First-principles data

Formula & Functional & r(Zr–F) of the reacting bond in the first reactant [Å] & Mayer bond order of the first reactant's reacting zirconium–fluorine bond & Hirshfeld charge of Zr in the first reactant [e] & r(Ti-Cl) for the reacting bond of reactant 2 [Å] & Mayer bond order of the reacting Ti-Cl bond in the second reactant & Hirshfeld atomic charge q(Ti) in the second reactant [e] \\
\hline
vapor-phase conversion of ZrF$_{4}$ and TiCl$_{4}$ into ZrClF$_{3}$ and TiCl$_{3}$F by exchange of ligands & ωB97X-D3(BJ) & 1.90 & 0.92 & 1.06 & 2.16 & 1.20 & 0.42 \\